Simulation summary

Compound; Case; Theory; Remark; Energy of the molecular precursor state relative to the gas-phase molecule plus the empty glass [eV]
amorphous SiCN:H with a hydrogen content of 39 at.% (simulation cell Si36N22C28H54); reaction Si-CH3 + HBr → Si-Br + CH4 of one molecule with one Si-CH3 bond, one bond chosen for product stability, 1.87 Å long, coordination 2 N + 2 C at the attacked Si and 3 H + 1 Si at the leaving C, angles to the bond at that C 110°, 111°, 113°; r2SCAN on r2SCAN+rVV10 geometries; "not checked against measurements; the glass is a bond-switching model"; 0.63
vitreous GeSe2; reaction Se-Se + HF → Se-F + H-Se of one molecule with one Se-Se bond, at one 2.41 Å bond picked for a low transition state and for a low product, with the attacked Se bonded to 1 Ge and 1 Se, and the leaving Se to 1 Ge and 1 Se at an angle of 86° to the bond; rev-vdW-DF2 on r2SCAN+rVV10 geometries; "not checked against measurements; a learned potential made the glass"; -0.51
amorphous SiOCN with 11 at.% H (Si40O40N18C10H14 model); reaction Si-C + NH3 → Si-NH2 + H-C of one molecule with one Si-C bond, single typical site: bond length 1.84 Å, Si under attack with 1 O and 3 C neighbors, departing C with 2 H and 2 Si neighbors and angles to the bond of 105°, 109° and 114°; PBE0-D3(BJ) on r2SCAN+rVV10 geometries; "not checked against measurements; the glass is a bond-switching model; other bonds change too"; -0.60
fluorosilicate glass (SiOF) with 7% F (modelled as Si36F8O68); reaction Si-F + NH3 → Si-NH2 + HF of one molecule with one Si-F bond, at one 1.58 Å bond picked for a low transition state, with the attacked Si bonded to F at 1.58, O at 1.60, O at 1.61 and O at 1.62 Å, and the leaving F to Si at 1.58 Å, the 2nd of 2 such; rev-vdW-DF2 on r2SCAN+rVV10 geometries; "not checked against measurements; the glass is a bond-switching model"; -0.45
vitreous Hf2Si2O5N2; reaction Si-O + HF → Si-F + H-O of one molecule with one Si-O bond, cleaving one typical 1.68 Å bond, attacked Si center with 2 O and 2 N ligands, leaving O linked to 1 Si and 2 Hf, angles to the bond at the leaving atom 92° and 127°; r2SCAN on r2SCAN+rVV10 geometries; "not checked against measurements; a learned potential made the glass; the search is unsure in glasses with a metal"; -0.24
OSG (SiCOH) with one methyl group per three Si atoms (modeled as Si30C10O55H30); reaction Si-O + H2 → Si-H + H-O of one molecule with one Si-O bond, single 1.63 Å bond picked for low TS energy, attacked Si 4-fold coordinated by O, leaving O 2-fold coordinated by Si, bond angle at that O 126°; rev-vdW-DF2 on r2SCAN+rVV10 geometries; "not checked against measurements; the glass is a bond-switching model"; -0.12
hydrogenated amorphous SiC with 42 atomic percent hydrogen (simulated as Si40C44H60); reaction Si-CH3 + HCl → Si-Cl + CH4 of one molecule with one Si-CH3 bond, at one 1.89 Å bond picked as typical, with the attacked Si bonded to 3 C and 1 Si, and the leaving C to 3 H and 1 Si at angles of 107°, 107° and 119° to the bond; r2SCAN on r2SCAN+rVV10 geometries; "not checked against measurements; the glass is a bond-switching model"; -0.25
amorphous SiO2 with one OH group to six Si (modelled as Si36O75H6); reaction Si-O + HCl → Si-Cl + H-O of one molecule with one Si-O bond, at one 1.61 Å bond picked for a low product, with the attacked Si bonded to 4 O, and the leaving O to 2 Si at an angle of 141° to the bond; r2SCAN on r2SCAN+rVV10 geometries; "not checked against measurements; the glass is a bond-switching model"; 0.06
vitreous SiO2; reaction Si-O + H2S → Si-SH + H-O of one molecule with one Si-O bond, attack at the Si of one SiO4 unit, 1.62 Å bond taken as typical, leaving O shared by 2 Si with a bridging angle of 128°; PBE0-D3(BJ) on r2SCAN+rVV10 geometries; "not checked against measurements; a learned potential made the glass"; 0.48
organosilicate glass (SiCOH) with CH3/Si = 1 (Si22C22O33H66 model); reaction Si-O + HF → Si-F + H-O of one molecule with one Si-O bond, attack at the Si of one SiO3C1 unit, 1.63 Å bond taken as typical, leaving O shared by 2 Si with a bridging angle of 133°; r2SCAN+rVV10; "not checked against measurements; the glass is a bond-switching model"; -0.29
vitreous Y2Si2O7; reaction Si-O + H2O → Si-OH + H-O of one molecule with one Si-O bond, at a representative 1.64 Å Si–O bond, with the attacked Si coordinated by 4 O, and the leaving O by 1 Si and 2 Y at 97° and 124° to that bond; r2SCAN+rVV10; "not checked against measurements; a learned potential made the glass; other bonds change too; the search is unsure in glasses with a metal"; 0.02
borophosphosilicate glass with three B and two P to 14 Si (modelled as Si28B6P4O75); reaction B-O + HF → B-F + H-O of one molecule with one B-O bond, at one 1.35 Å bond picked for a low product, with the attacked B bonded to 3 O, and the leaving O to 1 B and 1 Si at an angle of 134° to the bond; rev-vdW-DF2 on r2SCAN+rVV10 geometries; "not checked against measurements; the glass is a bond-switching model"; -0.37
amorphous TiO2; reaction Ti-O + H2 → Ti-H + H-O of one molecule with one Ti-O bond, at one 2.22 Å bond picked as typical, with the attacked Ti bonded to 6 O, and the leaving O to 4 Ti at angles of 101°, 109° and 141° to the bond; PBE0-D3(BJ) on r2SCAN+rVV10 geometries; "not checked against measurements; a learned potential made the glass; the search is unsure in glasses with a metal; includes a lasting rearrangement of the glass"; 0.12
silicon-rich hydrogenated amorphous silicon nitride (SiN:H) with 13% H (modelled as Si52N56H16); reaction Si-N + NH3 → Si-NH2 + H-N of one molecule with one Si-N bond, at one 1.75 Å bond picked as typical, with the attacked Si bonded to 4 N, and the leaving N to 3 Si at angles of 118° and 127° to the bond; r2SCAN+rVV10; "not checked against measurements; the glass is a bond-switching model"; -0.60
vitreous Si4O5N2; reaction Si-O + HF → Si-F + H-O of one molecule with one Si-O bond, one site picked for a low-lying TS, d(Si–O) = 1.64 Å, ∠Si–O–Si = 125°, attacked Si bound to 3 O + 1 N, leaving O to 2 Si; PBE0-D3(BJ) on r2SCAN+rVV10 geometries; "not checked against measurements; a learned potential made the glass"; -0.18
vitreous Ta2O5; reaction Ta-O + H2 → Ta-H + H-O of one molecule with one Ta-O bond, one bond chosen as representative, 2.05 Å long, coordination 6 O at the attacked Ta and 3 Ta at the leaving O, angles to the bond at that O 108° and 124°; r2SCAN on r2SCAN+rVV10 geometries; "not checked against measurements; a learned potential made the glass; the search is unsure in glasses with a metal"; 0.67
amorphous SiBCN with 8 at.% H (Si28B24N54C8H10 model); reaction Si-N + H2 → Si-H + H-N of one molecule with one Si-N bond, one typical site: 1.75 Å bond, attacked Si with 4 N neighbors, leaving N with 1 B and 2 Si neighbors, angles to the bond 109° and 129°; PBE0-D3(BJ) on r2SCAN+rVV10 geometries; "not checked against measurements; the glass is a bond-switching model; this glass's gap and easiest reactions may be those of defects"; 0.24
vitreous HfO2; reaction Hf-O + H2 → Hf-H + H-O of one molecule with one Hf-O bond, one representative scissile bond (2 Å), attacked Hf centre bound to 5 O, leaving-group O bound to 4 Hf at 102°, 108° and 123° to the scissile bond; r2SCAN on r2SCAN+rVV10 geometries; "not checked against measurements; a learned potential made the glass; other bonds change too; the search is unsure in glasses with a metal"; 1.36
PSG with a 1:8 P:Si atomic ratio (modeled as Si32P4O74); reaction P-O + HF → P-F + H-O of one molecule with one P-O bond, single 1.58 Å bond picked for low TS energy, attacked P 4-fold coordinated by O, leaving O 2-fold coordinated by P, bond angle at that O 132°; r2SCAN+rVV10; "not checked against measurements; the glass is a bond-switching model; other bonds change too; the molecule is no longer intact at the start"; -0.42
hydrogen-free silicon oxycarbide glass with 9 atomic percent carbon (simulated as Si42C10O64); reaction Si-C + H2 → Si-H + H-C of one molecule with one Si-C bond, at one 1.98 Å bond picked for a low transition state and for a low product, with the attacked Si bonded to 3 O and 1 C, and the leaving C to 4 Si at angles of 108°, 108° and 120° to the bond; rev-vdW-DF2 on r2SCAN+rVV10 geometries; "not checked against measurements; the glass is a bond-switching model"; -0.14
organosilicate glass (SiCOH) with two methyl groups to three Si (modelled as Si27C18O45H54); reaction Si-O + HF → Si-F + H-O of one molecule with one Si-O bond, at one 1.64 Å bond picked for a low product, with the attacked Si bonded to 3 O and 1 C, and the leaving O to 2 Si at an angle of 134° to the bond; r2SCAN+rVV10; "not checked against measurements; the glass is a bond-switching model"; -0.40
vitreous HfSiO4; reaction Hf-O + H2 → Hf-H + H-O of one molecule with one Hf-O bond, one bond chosen as representative, 2.06 Å long, coordination 6 O at the attacked Hf and 3 Hf at the leaving O, angles to the bond at that O 111° and 115°; r2SCAN on r2SCAN+rVV10 geometries; "not checked against measurements; a learned potential made the glass; the search is unsure in glasses with a metal"; 0.08
organosilicate glass (SiCOH) with 25% of the bridging O atoms replaced by CH2 (Si32C16O48H32 supercell); reaction Si-O + HCl → Si-Cl + H-O of one molecule with one Si-O bond, one site picked for a low-lying TS, d(Si–O) = 1.63 Å, ∠Si–O–Si = 134°, attacked Si bound to 2 O + 2 C, leaving O to 2 Si; PBE0-D3(BJ) on r2SCAN+rVV10 geometries; "not checked against measurements; the glass is a bond-switching model"; -0.46
vitreous Al2O3; reaction Al-O + CH3OH → Al-OCH3 + H-O of one molecule with one Al-O bond, single 1.73 Å bond picked for low TS energy, attacked Al 4-fold coordinated by O, leaving O 3-fold coordinated by Al with its other bonds at 127° and 134° to this one; rev-vdW-DF2 on r2SCAN+rVV10 geometries; "not checked against measurements; a learned potential made the glass; other bonds change too; the search is unsure in glasses with a metal; includes a lasting rearrangement of the glass"; 1.24